r²SCAN predicts that a Ca/InGaP2(001) Schottky junction has an interfacial energy of -3.22 J m-2.
r²SCAN+rVV10 gives tetragonal W2B(001) deposited on tetragonal Ga2AsP(001) [zincblende (100)] (remark: this method failed a lab check: work of separation) an ideal work of separation of 3.16 J m-2.
r²SCAN+rVV10 with HSE06 band edges predicts that a tetragonal CuGaSe2(110)/tetragonal CuInS2(110) stack has a barrier height for holes going from the film to the substrate of 0.25 eV.
r²SCAN with HSE06 band edges predicts that a CoSi2/GaN(0001) Schottky junction (remark: this method failed its lab check) has an E_c − E_F at the interface of 0.05 eV and an E_F − E_v at the interface of 3.11 eV.